First-principles data

- monoclinic hafnium(IV) oxide, interstitial hafnium (Hfᵢ), charge +1, spin 1/2, about C1 symmetry, nucleus: O with 4 Hf at 2.12 to 2.23 Å, 4.66 Å from the atom with the most spin: PBEsol on HSE06 geometries Fermi contact hyperfine coupling a_iso of ¹⁷O -4.24 MHz, b(¹⁷O) in A∥ = a + 2b -1.65 MHz, ¹⁷O NQCC -0.56 MHz, ∫(ρ↑ − ρ↓) dV over the atom's Voronoi cell 0.014 electrons
- theta-aluminum(III) oxide, oxygen vacancy (V(O)), charge +1, spin 1/2, on the O site with 3 Al at a mean 1.83 Å, about Cs symmetry, nucleus: O with 3 Al at 1.74 to 1.89 Å, 1.74 Å from the atom with the most spin, mean of 2 alike: HSE06 hybrid DFT (remark: this charge is never the stable one) Fermi contact hyperfine coupling a_iso of ¹⁷O -28.5 MHz, b(¹⁷O) in A∥ = a + 2b -6.04 MHz, ¹⁷O NQCC 4.00 MHz, EFG asymmetry parameter η 0.36, ∫(ρ↑ − ρ↓) dV over the atom's Voronoi cell 0.038 electrons, l = 0 projected spin population in the atom's PAW sphere 0.003 electrons